Simulation summary

| Formula | Space group | System | Method | Result |
|---|---|---|---|---|
| chalcopyrite LiInTe2 | I-42d | - | r2SCAN+rVV10 | rms displacement at 298 K (Li, c) 0.178 Å; rms displacement at 298 K (Li, perpendicular to c) 0.174 Å; rms displacement at 298 K (In, c) 0.134 Å; rms displacement at 298 K (In, perpendicular to c) 0.145 Å; rms displacement at 298 K (Te, c) 0.141 Å; rms displacement at 298 K (Te, perpendicular to c) 0.140 Å |
| sodium metaphosphate | P$\bar{1}$, #2 | for T = 300 K | r2SCAN meta-GGA | four phonon percent of heat carrying phonons scattering 10; tunnelling percent of conductivity 23 |
| Ru$_3$Cr | P6$_3$/mmc, #194 | - | r2SCAN meta-GGA | mean spins by Hirshfeld partitioning (Cr) 2.35 μB |
| Ta2CoAs | P21/m | - | r2SCAN + spin-orbit coupling | magnetic anisotropy constant 0.082 MJ/m³; magnetic anisotropy energy 0.031 meV per magnetic atom |
| Ti$_3$AtCl$_7$ | P1, #1 | - | r2SCAN+U+rVV10 | electrons per atom (filled shells, Ti 3d) 2.5; band centre from the valence band top (filled shells, Ti 3d) -2.45 eV; electrons per atom (filled shells, At 6p) 5.1; band centre from the valence band top (filled shells, At 6p) -2.67 eV; electrons per atom (filled shells, Cl 3p) 5.5; band centre from the valence band top (filled shells, Cl 3p) -4.00 eV |
| RuNiSr$_2$O$_6$ | I4/m, #87 | - | r2SCAN meta-GGA | Curie Weiss temperature 186 K |
| Sc2Rh5Ir | Pbam | 193Ir Mössbauer spectrum | r2SCAN meta-GGA | quadrupole splitting (Ir) -1.68 mm/s; field gradient Vzz (Ir) -10.9 ×10²¹ V/m²; field gradient's asymmetry (Ir) 0.06 |
| Sn$_2$AuPdLa | I$\bar{4}$m2, #119 | recoil-free γ-ray resonance absorption by gold-197 | r2SCAN meta-GGA | quadrupole splitting (Au) -0.38 mm/s; field gradient Vzz (Au) -3.56 ×10²¹ V/m²; field gradient's asymmetry (Au) 0.00 |
| PtRhSr$_6$Ba$_2$ | Fm$\bar{3}$m, #225 | - | r2SCAN meta-GGA | field gradient Vzz (Pt) 0.00 ×10²¹ V/m² |
| Ir$_2$PtNa$_2$S$_6$ | C2/m, #12 | - | r2SCAN meta-GGA | quadrupole coupling size (Ir) 218 MHz; highest NQR line (Ir) 110 MHz |
| Fe5Ni3 | Fmmm | - | r2SCAN + spin-orbit coupling | magnetic anisotropy constant 0.67 MJ/m³; magnetic anisotropy energy 0.048 meV per magnetic atom; magnetic anisotropy field 0.81 T |
| YLa$_4$N$_4$ | C2/m, #12 | - | r2SCAN meta-GGA | resistivity times mean free path along worst axis 37.8 ×10⁻¹⁶ Ω m² |